P4/mmm FePt(001) on F-43m SiGe(110) / r²SCAN+rVV10 / shortest nearest-neighbor distance across the interface: 2.35 Å / dipole-induced potential shift at the interface: -0.354 eV
fluorite-type NiSi₂(111)/hexagonal Ni₃N(0001) / r²SCAN+rVV10 / work of separation (WoS): 3.77 J m-2 / shortest nearest-neighbor distance across the interface: 2.15 Å / contact potential Vc: -0.441 eV
triclinic HfZrO₄(001) [baddeleyite (001)]/chalcopyrite CuBS₂(101) / r²SCAN+rVV10 / work of separation (WoS): 1.19 J m-2 / shortest nearest-neighbor distance across the interface: 1.31 Å / dipole-induced potential shift at the interface: -0.462 eV
cubic ZrN(100)/rhombohedral AlF₃(10-14) / r²SCAN+rVV10 / shortest nearest-neighbor distance across the interface: 2.20 Å / dipole-induced potential shift at the interface: -3.35 eV
cubic VH₂(111)/hexagonal MoSe₂(0001) / r²SCAN+rVV10 (remark: this method failed a lab check: work of separation) / work of separation (WoS): 0.359 J m-2
W on a-ZrO₂ / r2SCAN (remark: a learned potential made the glass; this method failed a lab check: effective work function on HfO₂) / effective workfunction Φ_eff: 4.05 eV
cubic FeCo(110)/cubic Bi₄Si₃O₁₂(110) Schottky contact / r²SCAN+rVV10 with HSE06 band edges (remark: this method failed a lab check: a barrier's change between two metals on one substrate) / Schottky barrier to the conduction band: 2.20 eV / Schottky barrier to the valence band: 2.64 eV
BiOCl on SnSe / r²SCAN+rVV10 (remark: unreliable, as it has next to no gap) / binding energy between the layers: 14.5 meV/Å² / interface spacing: 3.33 Å / interface dipole (ID): -0.0527 eV
CsCl-type TbZn(110)/orthorhombic Y₃TaO₇(100) Schottky contact / r²SCAN+rVV10 with HSE06 band edges (remark: this method failed a lab check: a barrier's change between two metals on one substrate; 4f levels left out) / Schottky barrier to the conduction band: 0.374 eV / Schottky barrier to the valence band: 4.69 eV
MgBr₂/Mo₀.₇₅W₀.₂₅Te₂ vdW heterojunction / r²SCAN+rVV10 with HSE06 band edges (remark: this method failed a lab check: barrier for holes) / valence band step from MgBr₂ to Mo₀.₇₅W₀.₂₅Te₂: 3.11 eV
cubic CaSe(100)/cubic InP(100) / r²SCAN+rVV10 / work of separation (WoS): 0.871 J m-2 / shortest nearest-neighbor distance across the interface: 2.95 Å / dipole-induced potential shift at the interface: -1.03 eV
AlB2-type YSi₂(10-10)/cubic GaP(110) / r²SCAN+rVV10 / shortest nearest-neighbor distance across the interface: 2.31 Å / dipole-induced potential shift at the interface: -0.156 eV
Fm-3m TaC(100) on P-4m2 Ga2AsP(100) [zincblende (110)], fit 3 / r²SCAN+rVV10 / shortest nearest-neighbor distance across the interface: 2.24 Å / dipole-induced potential shift at the interface: -1.12 eV
hexagonal WSe₂(0001)/cubic Rb₂O(111) interface / r²SCAN+rVV10 with HSE06 band edges / valence band step from Rb₂O to WSe₂: -0.0902 eV / conduction band step from Rb₂O to WSe₂: -1.42 eV
hexagonal Yb₃Si₅(10-10)/hexagonal CdSe(10-10) Schottky contact / r²SCAN+rVV10 with HSE06 band edges (remark: this method failed a lab check: a barrier's change between two metals on one substrate) / Schottky barrier to the conduction band: -0.116 eV / Schottky barrier to the valence band: 1.57 eV
P63mc AlN(10-10) on P63mc GaN(10-10) / r²SCAN+rVV10 / work of separation (WoS): 4.43 J m-2 / shortest nearest-neighbor distance across the interface: 1.88 Å / dipole-induced potential shift at the interface: -0.437 eV
Au(001)/rhombohedral oxyfluoride-structured YOF(0001) interface / r²SCAN+rVV10 with HSE06 band edges / Schottky barrier to the conduction band: 3.99 eV
cubic CaS(100)/rhombohedral CaCN₂(01-12) interface / r²SCAN+rVV10 with HSE06 band edges / valence band step from CaCN₂ to CaS: 0.490 eV / conduction band step from CaCN₂ to CaS: -0.968 eV
GaAs/In₀.₀₆₂₅Al₀.₁₈₇₅Ga₀.₇₅As₀.₈₇₅Sb₀.₁₂₅ heterostructure grown on GaAs(001) / HSE06 + SOC / conduction band step from GaAs to In₀.₀₆₂₅Al₀.₁₈₇₅Ga₀.₇₅As₀.₈₇₅Sb₀.₁₂₅: 0.0970 eV / valence band step from In₀.₀₆₂₅Al₀.₁₈₇₅Ga₀.₇₅As₀.₈₇₅Sb₀.₁₂₅ to GaAs: -0.152 eV / computed band gap of GaAs: 1.30 eV / computed band gap of In₀.₀₆₂₅Al₀.₁₈₇₅Ga₀.₇₅As₀.₈₇₅Sb₀.₁₂₅: 1.25 eV
CuPd(110)/fluorite-structured SrF₂(111) interface / r²SCAN+rVV10 / equilibrium interface separation deq: 2.31 Å
Im-3m Ta(110) on P31c Si3N4(10-10) / r²SCAN+rVV10 with HSE06 band edges (remark: this method failed a lab check: a barrier's change between two metals on one substrate) / Schottky barrier to the conduction band: 3.50 eV / Schottky barrier to the valence band: 2.65 eV
Ba on GaAs(110) / r²SCAN with HSE06 band edges (remark: this method failed a lab check: a barrier's change between two contacts on one III–V crystal; this method failed a lab check: a barrier's change between two nitrides or other such compounds on Si or Ge) / Schottky barrier to the conduction band: 0.644 eV / Schottky barrier to the valence band: 0.582 eV [lab value: Ba on GaAs: Schottky barrier for electrons = 0.94 eV (single crystal, (110) face, n-type, clean surface, C/V)]
orthorhombic TiSi(001)/trigonal PtSe₂(0001) / r²SCAN+rVV10 / work of separation (WoS): 1.07 J m-2 / shortest nearest-neighbor distance across the interface: 2.39 Å / contact potential Vc: -0.963 eV
tetragonal WSi₂(001)/thortveitite-type In₂Si₂O₇(010) Schottky contact / r²SCAN+rVV10 with HSE06 band edges (remark: this method failed a lab check: a barrier's change between two metals on one substrate) / Schottky barrier to the conduction band: 0.352 eV / Schottky barrier to the valence band: 4.43 eV
cubic CoCr₂O₄(100)/monoclinic Al₂O₃(100) / r²SCAN+rVV10 / work of separation (WoS): 1.14 J m-2 / shortest nearest-neighbor distance across the interface: 1.89 Å / dipole-induced potential shift at the interface: 0.323 eV
Mo(110)/fluorite-structured SrF₂(110) interface / r²SCAN+rVV10 (remark: this method failed a lab check: a work of adhesion's change between two substrates) / interfacial cleavage energy: 0.530 J m-2 / min(W_sep, 2γ_metal): 0.527 J m-2 / Young contact angle θY: 148 degrees
cubic HfN(100)/orthorhombic BaSiO₃(001) / r²SCAN+rVV10 / shortest nearest-neighbor distance across the interface: 2.21 Å / dipole-induced potential shift at the interface: 1.87 eV
fluorite CaF₂(111)/tetragonal SrAu₂O₄(110) interface / r²SCAN+rVV10 with HSE06 band edges / valence band step from SrAu₂O₄ to CaF₂: -3.20 eV / conduction band step from SrAu₂O₄ to CaF₂: 3.16 eV
rhombohedral LiRhO₂(0001)/cubic BeSe(110) interface / r²SCAN+rVV10 with HSE06 band edges / valence band step from BeSe to LiRhO₂: 2.05 eV / conduction band step from BeSe to LiRhO₂: 2.09 eV
Fd-3m YRh2(111) on R-3m PdCoO2(0001) / r²SCAN+rVV10 / work of separation (WoS): 4.50 J m-2 / shortest nearest-neighbor distance across the interface: 1.98 Å / contact potential Vc: -4.48 eV
rhombohedral B₁₃C₂(0001)/orthorhombic FeSe₂(001) / r²SCAN+rVV10 (remark: this method failed a lab check: work of separation) / work of separation (WoS): 2.86 J m-2
cubic Ir(110)/orthorhombic YAlO₃(001) / r²SCAN+rVV10 (remark: this method failed a lab check: work of separation) / work of separation (WoS): 2.15 J m-2